Calculated properties

rVV10 predicts that PdGe2TeS4Se (space group P1, triclinic) (same cell size and shape as PdPt2TeS4Se) has a density of states N(E) averaged over approximately EF ± 0.2 eV of 0.279 states/eV per atom.
r2SCAN meta-GGA gives CoSi (space group P21/c) a density of states N(E) averaged over approximately EF ± 0.2 eV of 0.140 states/eV per atom.
PBEsol+SOC predicts that VRu2Zn (space group P4/mmm, tetragonal) (under 8 GPa) has a density of states N(E) averaged over approximately EF ± 0.2 eV of 0.666 states/eV per atom and an average band velocity magnitude at EF of 3.470 10⁵ m/s.
MS-PBEl gives V2AgGa (space group P4/mmm, tetragonal) a density of states N(E) averaged over approximately EF ± 0.2 eV of 0.868 states/eV per atom and an average band velocity magnitude at EF of 3.300 10⁵ m/s.
r2SCAN meta-GGA predicts that CuGaSn (space group F-43m, cubic) (same cell size and shape as NiGaSn) has a density of states N(E) averaged over approximately EF ± 0.2 eV of 0.296 states/eV per atom and an average band velocity magnitude at EF of 11.87 10⁵ m/s.
mBEEF gives epsilon-Mn4N (under 12 GPa) a density of states N(E) averaged over approximately EF ± 0.2 eV of 0.886 states/eV per atom, a DOS spin polarization near EF of -39.88 % and a maximum spin magnetic moment on a single atom of 3.831 Bohr magnetons. When Mn4N (antiperovskite, Pm-3m) at ambient pressure is measured, the ordered moment is 3.53 μB (powder, for Mn, 300 K, corner site Mn(I), neutron diffraction).
HISS+SOC gives MoNi2 (space group Cmcm, orthorhombic) a density of states N(E) averaged over approximately EF ± 0.2 eV of 0.511 states/eV per atom.
mBEEF gives Cr2Zn (space group I4/mmm, tetragonal) (same cell size and shape as Cr2Al) a density of states N(E) averaged over approximately EF ± 0.2 eV of 0.716 states/eV per atom and an average band velocity magnitude at EF of 2.554 10⁵ m/s.